Simulation summary

Q: What does r2SCAN meta-GGA give for barium indium rhodium oxide (Ba$_{3}$InRhO$_{6}$) (space group R$\bar{3}$c)?
A: The bulk modulus B$_{0}$ is 111 GPa.